First-principles data

DFT-HSE06 gives RuLaBa₂O₆ (R3̄) a calculated band gap of 2.24 eV.